Computed values

Calculations on gaseous Ge(SiH3) (name: (silyl)germanium) with binary-encounter-Bethe (BEB) theory on Hartree-Fock orbitals with an ωB97M-V threshold (remark: not checked against measurements) yield a Maxwellian-averaged ionization rate coefficient at an electron temperature of 2 eV of 9.4e-16 m³/s, a Maxwellian-averaged ionization rate coefficient at an electron temperature of 3 eV of 5.1e-15 m³/s, a Maxwellian-averaged ionization rate coefficient at an electron temperature of 5 eV of 2.3e-14 m³/s and a Maxwellian-averaged ionization rate coefficient at an electron temperature of 10 eV of 9e-14 m³/s.